DFT results

| compound | system | functional | remark | bulk-to-free-surface segregation energy of a substitutional solute, bulk RuAl to RuAl fracture surface (negative ⇒ segregation favoured) [eV] |
|---|---|---|---|---|
| Mn substituting for Al at the metastable form of the coincidence interface of RuAl(110) with O-terminated α-quartz SiO2(0001) | one solute atom per 1.26 nm², matched at 10:6 surface cells, rotated by 0°, SiO2 strained by 1.1% and -1% | r²SCAN | not checked against measurements; an idealized interface, with no sites tried inside the SiO2; the partner has distorted; the clean interface may be only metastable; the host has moments that may be an artifact; the interface was relaxed in a higher electronic state; the conductor would break within itself first; the fracture surfaces are metastable; the bare oxygen-rich face may have a lower form | -0.26 |